First-principles data

strontium palladium zinc germanide (SrPdZnGe2) (I-4m2, tetragonal), neutral He interstitial, 25 atoms/cell by MS-PBEl -> density of states within about 0.4 eV of the Fermi level 0.321 states/eV per atom
Y3Ru2Al9 intermetallic (Immm, orthorhombic) by DFT (PBEsol) -> density of states within about 0.4 eV of the Fermi level 0.408 states/eV per atom
ordered HfSSe0.25Te0.75 (P3m1, trigonal), La atom occupying a Hf lattice site (next to 3 S and 3 Se), substituted fraction x = 1/12 by HSE06+D3(BJ) -> density of states within about 0.4 eV of the Fermi level 0.132 states/eV per atom
AgCu2Al (P4mm), neutral Cu vacancy (9-fold site), 32-atom cell by HISS -> density of states within about 0.4 eV of the Fermi level 0.211 states/eV per atom